Simulation summary

| formula | system | method | remark | log10 of the pseudo-first-order Eyring rate constant per bond in s⁻¹ at 80 °C and 1 mol/L etchant |
|---|---|---|---|---|
| breaking of the Si–C bond in Si(OH)3-CH2SiH3 (model cluster for SiC or SiCO) by aqueous HF | no further explicit waters, etchant at 1 mol/L, associative path | r2SCAN-D4/SMD//B3LYP-D4 | this method missed its lab check; the change with temperature is unreliable | -8.8 |
| the aqueous cleavage of the Ga-As bond of GaCl2(H2O)-AsH2 (a cluster model of GaAs) by OH⁻ | 3 further explicit waters, etchant at 1 mol/L, hydrolysis | ωB97M-V/C-PCM//B3LYP-D4 | this method missed its lab check; the change with temperature is unreliable; the metal has fewer neighbors than in many solids, so may react far more easily than its film; the metal may hold too few waters; ωB97M-V's barriers on metals are below measured ones | -1.8 |